Within r2SCAN+rVV10, the etch step (*O)2SiF2 + CF4(g) → (*O)SiF3 + *OCF3 (CF4 breaking the Si-O back bond; once the site has reacted with 1 HF) on non-crystalline SiO<sub>2</sub> bearing 4.1 fluorine atoms per nm² (site: Si, initial bonds: F 1.56 Å, F 1.57 Å, O 1.60 Å, O 1.60 Å, bond broken: 1.60 Å, cell area: 1.45 nm²) (remark: one edge is a state of the slab's back; one patch of a glass that a learned potential made; one site of one small amorphous model; the surface is metastable, as it has a lower form) is found to have a highest occupied level of the slab (before the step, relative to vacuum) of -8.84 eV and a lowest unoccupied level of the slab (before the step, relative to vacuum) of -2.33 eV.

Within r2SCAN+rVV10, the etch step (*N)3Si(OH) + H2O(g) + H2O(g) → (*N)2Si(OH)2 + *NH + H2O(g) (H2O breaking the Si-N back bond, with a second H2O as the proton's relay) on non-crystalline Si<sub>3</sub>N<sub>4</sub> with surface concentrations [NH<sub>2</sub>] = 4.3 nm⁻² and [NH] = 4.3 nm⁻² (fourfold-coordinated Si, initially 1.65 Å from O and 1.74/1.75/1.77 Å from its N neighbors, 1.75 Å bond dissociates, 1.16 nm² simulation cell) (remark: its edge-sharing tetrahedra may be unusually reactive; one patch of a glass that a learned potential made; one site of one small amorphous model; the surface is metastable, as it has a lower form) is found to have a highest occupied level of the slab (after the step, with any gaseous product gone, relative to vacuum) of -4.75 eV, a lowest unoccupied level of the slab (after the step, with any gaseous product gone, relative to vacuum) of -0.88 eV and a change in the cell's outward dipole (after the step, with any gaseous product gone, from the surface before the step) of -0.05 e Å.